When Rh<sub>9</sub>La<sub>2</sub>Ba in R-3m is calculated with r2SCAN, the ρλ product along the least favorable axis is 16.0 ×10⁻¹⁶ Ω m². We ran r2SCAN on Al<sub>4</sub>In<sub>2</sub>Y<sub>3</sub> in C2/m and found that its ρλ product along the least favorable axis is 25.2 ×10⁻¹⁶ Ω m². We ran r2SCAN on Ru<sub>2</sub>Sc<sub>3</sub>Li in P4/mmm and found that its ρλ product along the least favorable axis is 17.8 ×10⁻¹⁶ Ω m². We ran r2SCAN on Cu12Zn5Ga2 in C2/m and found that its ρλ product along the least favorable axis is 12.0 ×10⁻¹⁶ Ω m². We ran r2SCAN on Mg<sub>2</sub>Ca<sub>10</sub>Sr in Fmmm and found that its ρλ product along the least favorable axis is 24.2 ×10⁻¹⁶ Ω m² and its degree of transport spin polarisation is -5 %. We ran r2SCAN on CuPd<sub>4</sub>Cr in P4/mmm and found that its ρλ product along the least favorable axis is 23.2 ×10⁻¹⁶ Ω m². We ran r2SCAN on AlFe<sub>8</sub>Ta<sub>2</sub>Ti in P3m1 and found that its ρλ product along the least favorable axis is 18.6 ×10⁻¹⁶ Ω m² and its degree of transport spin polarisation is 9 %. When Ru<sub>2</sub>WV<sub>3</sub> in Cmmm is calculated with r2SCAN, the ρλ product along the least favorable axis is 11.5 ×10⁻¹⁶ Ω m². We ran r2SCAN on SnMgYb in P-62m and found that its ρλ product along the least favorable axis is 234 ×10⁻¹⁶ Ω m². We ran r2SCAN on TiNbCu2Si4 in P4mm and found that its ρλ product along the least favorable axis is 108 ×10⁻¹⁶ Ω m². We ran r2SCAN on Tc<sub>4</sub>PuAs<sub>2</sub> in Cmmm and found that its ρλ product along the least favorable axis is 194 ×10⁻¹⁶ Ω m². We ran r2SCAN+rVV10 on ZrInBi in I4/mmm and found that its ρλ product along the least favorable axis is 68.0 ×10⁻¹⁶ Ω m². We ran r2SCAN on CaMnB4 in Cmmm and found that its ρλ product along the least favorable axis is 84.8 ×10⁻¹⁶ Ω m². We ran r2SCAN+rVV10 on AuBa<sub>2</sub>P<sub>3</sub> in Fmmm and found that its ρλ product along the least favorable axis is 101 ×10⁻¹⁶ Ω m². When LiAc2RhO6 in C2/m is calculated with r2SCAN, the ρλ product along the least favorable axis is 80.1 ×10⁻¹⁶ Ω m² and the degree of transport spin polarisation is -100 %. We ran r2SCAN on La2PdZn4Al3 in P-4m2 and found that its ρλ product along the least favorable axis is 19.6 ×10⁻¹⁶ Ω m².